First-principles data

According to DFT-r2SCAN, trigonal Zr36Al (space group P-3m1) (spin-paired calculation) has an E_f of 0.1 eV/atom.
At the DFT-r2SCAN level, Zr6PdZn (space group Pm-3) (remark: the magnetic order is undecided) shows a maximum magnetic moment on an individual atom of 0.06 μB, a volume magnetization μ0M of 0.05 T, an absolute DOS spin polarization at EF of 2 % and a lowest energy among non-FM spin configurations, referenced to FM of 0.0 meV per magnetic atom.
At the DFT-r2SCAN level, monoclinic LaSbS3 (space group P2_1/c) shows a V/N of 27 Å³/atom.
At the r²SCAN+rVV10 level, α-copper metavanadate(100) surface shows a γ_surf of 0.8 J/m².
At the DFT-r2SCAN level, monoclinic Cr3Ir7(310) surface (space group C2/m) shows a workfunction of 4.8 eV.
Experiment gives Mn3(PO4)2 (phase not stated) a formation enthalpy of -3116.7 kJ/mol (298 K). At the r²SCAN+U level, monoclinic manganous phosphate (Mn3(PO4)2) (space group P2_1/c) shows an E_f of -2.4 eV/atom.
According to DFT-r2SCAN, monoclinic Mg2PdGa3 (space group Cm) has a density of 5.73 g/cm³, an E_hull (compound itself excluded from the hull) of 18 meV per atom, a cohesive energy of 3.04 eV/atom and a density of states at the Fermi level of 0.29 per eV per atom.
At the r²SCAN+rVV10 level, cubic CdZn3Se4(331) surface (space group P-43m) shows a γ_surf of 0.7 J/m².
According to DFT-r2SCAN, Ag2ZnSiTe4 (space group I-4) has a total magnetic moment per atom of 0.0 μ_B/atom.
According to DFT-HSE06, tetragonal Ca3SnSe4 (space group P4/mmm) has a computed bandgap of 0.7 eV.
At the DFT-HSE06 level, SrGe4O9 (space group P321) shows a computed smallest direct band-gap energy Eg,dir of 5.21 eV and a computed band gap in the presence of spin-orbit coupling of 5.21 eV.
At the DFT-r2SCAN level, orthorhombic ZrNiGe(210) surface (space group Pnma) (spin-paired calculation) shows a γ_surf of 1.8 J/m².
At the r²SCAN+rVV10 level, monoclinic CrGa15Si8Te8 (space group C2) shows a shear modulus of elasticity of 31 GPa and a modulus of elasticity of 78 GPa.
At the DFT-r2SCAN level, monoclinic Sc3IrC4 (space group C2/m) shows a surface energy of the most stable facet and termination of 1.60 J/m².
According to DFT-r2SCAN, Gd12Ta3SbO28 (space group C2/m) (remark: the magnetic order is undecided) has a total magnetic moment per atom of 0.6 μ_B/atom.
According to DFT-r2SCAN, the (001) surface of Tm4PtGe3 (space group Pmm2) (remark: on the second side of (001), next to Ge and Tm) has an adsorption energy ΔE_ads of N2 dissociated into neighboring fragments, calculated with r2SCAN of -1.44 eV.
At the band alignment in G0W0 (on r²SCAN's bands) level, the (10-14) surface of trigonal lithium strontium orthosilicate (Li2SrSiO4) (space group P3_121) shows an ionization energy (G0W0) of 8.04 eV and an electron affinity χ at the G_0W_0 level of 0.17 eV.
At the the study of doping limits (r²SCAN, against HSE06's band edges) level, spinel MgSc2Te4 shows an n-type Fermi-level pinning position below the conduction band edge of -0.33 eV, a lowest Fermi level attainable by p-type doping, referenced to the VBM of -0.30 eV and a lesser of the p-type doping limit above EV and the n-type doping limit below EC of -0.33 eV.
According to DFT-r2SCAN, hexagonal ScPd5 (space group P6/mmm) has a bulk modulus K of 155 GPa.
At the DFT-r2SCAN level, PbFCl-type LaSeF (space group P4/nmm) shows a density of 6.35 g/cm³, an E_hull (compound itself excluded from the hull) of 8 meV per atom and a cohesive energy of 5.78 eV/atom.
At the DFT-r2SCAN level, Ag2Zn3 (space group C2/m) shows a density of 8.99 g/cm³, an E_hull (compound itself excluded from the hull) of 27 meV per atom, a cohesive energy of 2.05 eV/atom and a density of states at the Fermi level of 0.21 per eV per atom.
According to r²SCAN+rVV10, rhombohedral Hf2ZrN2 (space group R-3m) has a total magnetic moment per atom of 0.0 μ_B/atom.
At the PBEsol-1/2 on O 2p level, α-Bi2O2(SeO3) (shells: O 2p) shows an Eg (PBEsol-1/2, O 2p corrected) of 3.79 eV.
At the the study of a defect (r²SCAN, against HSE06's band edges) level, interstitial Fe in Cu2HgSnTeS3 (space group Cm) shows a defect formation energy E_f (EF at midgap, most favorable chemical potentials) of 1.49 eV and a formation energy of the interstitial with the Fermi level at midgap, referenced to the pure element of 1.00 eV.